First-principles data

r2SCAN run on VNi3Se4 (vanadium nickel selenide) (P-43m) finished: lowest q = 0 optical phonon frequency ν_opt (minus sign if imaginary) = 79.58 cm⁻¹
r2SCAN run on CaAg2TiS4 (calcium silver titanium sulfide) (I-4) finished: lowest q = 0 optical phonon frequency ν_opt (minus sign if imaginary) = 29.17 cm⁻¹, average ε∞ = 6.189, n∞ (orientational average) = 2.488, linear birefringence (e-ray index minus o-ray index) = -0.097
r2SCAN run on InAl3P3As (P3m1), on the lattice of GaAl3P3As finished: lowest q = 0 optical phonon frequency ν_opt (minus sign if imaginary) = 53.33 cm⁻¹, average ε∞ = 7.905, n∞ (orientational average) = 2.812, linear birefringence (e-ray index minus o-ray index) = 0.083
r2SCAN+D3(BJ) run on ytterbium oxychloride (R-3m), at 6 GPa finished: lowest q = 0 optical phonon frequency ν_opt (minus sign if imaginary) = 84.53 cm⁻¹
r2SCAN+D3(BJ) run on ceria (CeO2) (Fm-3m) finished: lowest q = 0 optical phonon frequency ν_opt (minus sign if imaginary) = 273.2 cm⁻¹, average ε∞ = 6.908, n∞ (orientational average) = 2.628, linear birefringence (e-ray index minus o-ray index) = 0.000 [expt.: electronic permittivity 5.31 (fluorite), refractive index 2.33 (mean index)]
r2SCAN run on Rb2MgI4 (I4/mmm) finished: lowest q = 0 optical phonon frequency ν_opt (minus sign if imaginary) = 28.04 cm⁻¹, average ε∞ = 3.121, n∞ (orientational average) = 1.767, linear birefringence (e-ray index minus o-ray index) = -0.027
r2SCAN run on MgPb3Ga4O10 (P1) finished: lowest q = 0 optical phonon frequency ν_opt (minus sign if imaginary) = 47.30 cm⁻¹, average ε∞ = 4.245, n∞ (orientational average) = 2.061
PBEsol run on Y2NiZn (P4/mmm) finished: lowest q = 0 optical phonon frequency ν_opt (minus sign if imaginary) = 95.33 cm⁻¹